First-principles data

crystal, space group, system, method, remark, result, observed
tetragonal Zn₃Zr₂Sc, "P4/mmm, tetragonal", -, HSE06 hybrid DFT, -, average DOS within approximately ±0.4 eV of the Fermi level 0.521 states/eV per atom, -
(010) orthorhombic Zn₂HgS₃ surface, "Cmc2₁, orthorhombic", thickness t = 10.2 Å, r²SCAN+D4, -, surface energy σ 0.57 J/m^2, -
hexagonal InPd, "P6/mmm, hexagonal", "Tl_{In} defect (site 2 of 2), 1/18 substitution", r2SCAN meta-GGA, -, substitution energy 0.71 eV, -
zinc gallium oxide spinel, -, "Ir_{Zn} defect, 1/4 substitution", BEEF-vdW, -, calculated max. energy gap near E_F 1.085 eV; calculated HOMO-LUMO energy gap ΔE_HL 0.203 eV, -
TaCr2, Fd-3m, "Pb substituting for Cr, 1 in 16", r2SCAN meta-GGA, -, lattice parameter along the a axis 6.965 Å; average nearest-neighbor distance at the 6-coordinate dopant site 2.643 Å; ΔV_atom/V_atom 3.622 %, -
trigonal Ru₃Mn₈Nb, "P3m1, trigonal", "neutral V_{Mn} defect (site 1 of 4), 36-atom supercell, elemental reference states", GGA-PBEsol, -, formation energy E_f 2.66 eV, -
rhombohedral CoO₈Cl₂, "R3̄, rhombohedral", "sheet, number of layers: 2", HSE06 hybrid DFT, doubtful, electron band mass 9.25 m_0, -
rhombohedral NbBiBa₂O₆, "R3, rhombohedral", "neutral Nbᵢ defect, 30-atom supercell, elemental reference states", HSE06 hybrid DFT, doubtful: it includes the strain energy of another functional's geometry, formation energy E_f 0.46 eV, -
Ca2AlF8, C2/m, -, GGA-PBEsol, -, bulk modulus B_0 72 GPa, -
(001) tetragonal cadmium(II) selenide surface, "P4₂/mnm, tetragonal", thickness t = 10.8 Å, GGA-PBEsol, -, surface energy σ 0.35 J/m^2, -
cubic CuPdZrMg, "F4̄3m, cubic", "neutral Pd_{Mg} defect, calculated in a cell of 32 atoms", r²SCAN+SOC, -, average DOS within approximately ±0.4 eV of the Fermi level 0.653 states/eV per atom, -
MoW3Os2Te8, P1, -, r2SCAN meta-GGA, -, mean atomic volume 26.0 A^3/atom, -
tetragonal Al₂Cu₅Si, "I4/mmm, tetragonal", -, r2SCAN meta-GGA, -, mean atomic volume 12.4 A^3/atom, -
(0001) rhombohedral Mo₂Ti₃ surface, "R3̄m, rhombohedral", thickness t = 13.7 Å, HSE06 hybrid DFT, -, average DOS within approximately ±0.2 eV of the Fermi level 0.876 states/eV per atom, -
(100) monoclinic Al₃YO₆ surface, "C2/c, monoclinic", thickness t = 9.6 Å, GGA-PBEsol, -, valence band maximum below the vacuum level 5.13 eV, -
(101̄0) hexagonal Bi₂Ti₆P surface, "P6̄2m, hexagonal", thickness t = 18.8 Å, HSEsol+SOC, -, calculated band gap E_g 0.00 eV, -
(010) monoclinic ordered Ga₀.₇₅Al₀.₂₅N surface, "Cm, monoclinic", thickness t = 6.3 Å, r2SCAN meta-GGA, -, electron affinity 3.64 eV, -
orthorhombic tantalum(V) oxide, "Pmmn, orthorhombic", "Cr_{Ta} defect, doped with 6.25% chromium", HSE06 hybrid DFT, -, calculated max. energy gap near E_F 2.363 eV; calculated HOMO-LUMO energy gap ΔE_HL 2.363 eV; total spin moment per cell 1 μ_B, undoped Ta2O5 (phase not stated): band gap = 3.9 eV
tetragonal Ni₂CoCrS₄, "P4̄2m, tetragonal", -, GGA-PBEsol, -, mean atomic volume 16.6 A^3/atom, -
monoclinic In₂Sc₄LuY₃N₁₀, "C2, monoclinic", -, MACE-MPA-0 (machine-learned potential), -, ΔH_f -1.42 eV per atom, -
MnB2, P6/mmm, "Al substituting for B, 1 in 16", PET-OMat-S (machine-learned potential), -, substitution energy 3.25 eV, -
(001) monoclinic Ag₈AuPt₂ surface, "C2/m, monoclinic", thickness t = 6.1 Å, GGA-PBEsol, -, average DOS within approximately ±0.2 eV of the Fermi level 0.311 states/eV per atom, -
Cd2SnGePSb3, P1, -, PET-OMAD-S (machine-learned potential), -, transverse sound velocity v_t of the polycrystalline aggregate 1.896 km s⁻¹; Debye temperature from elastic constants 203.3 K, -
Ga4PAs2Sb, Amm2, "neutral As-on-P antisite, 32-atom cell, from the pure elements", SevenNet-0 (machine-learned potential), -, formation energy E_f 0.10 eV, -
(110) monoclinic SnCuBa surface, "C2/m, monoclinic", thickness t = 12.4 Å, GGA-PBEsol, -, E_vac − E_F 2.63 eV, -
FrNa2P, Pmmn, "(100) surface, 7.4 Å film", r2SCAN meta-GGA, -, electron affinity 2.58 eV, -
Sr2AgZn, P4/mmm, -, OFR2, doubtful: it includes the strain energy of another functional's geometry, ΔH_f -0.17 eV per atom, -
tetragonal NiIrY₂, "P4/mmm, tetragonal", -, HISS, -, average DOS within approximately ±0.4 eV of the Fermi level 0.369 states/eV per atom, -
FeAu5, C2/m, -, GGA-PBEsol, -, magnetic moment 0.51 μB per atom, -
cubic trihafnium tetranitride, -, "neutral V_{N} defect, N-rich case, periodic cell with 28 atoms", SCAN, doubtful: it includes the strain energy of another functional's geometry, formation energy E_f 3.92 eV, -
rhombohedral Lu₄SrBa₂O₉, "R3, rhombohedral", -, MACE-MPA-0 (machine-learned potential), -, Debye temperature from elastic constants 354.1 K, -
triclinic Ga₁₁ScGe₆O₃₀, "P1, triclinic", -, r2SCAN meta-GGA, -, mean atomic volume 11.2 A^3/atom, -